| Formula | Symmetry | System | Method | Remark | Formation energy (charge -1, Fermi level at VBM) [eV] |
|---|---|---|---|---|---|
| α-Bi2O5Se | Aem2, no. 39 | substitutional Pb impurity at the Bi site, 4c site (0.38, 0.25, 0.47), most favorable growth conditions for this defect | r2SCAN+rVV10 with HSE06 band edges | further charges may be stable | 1.99 |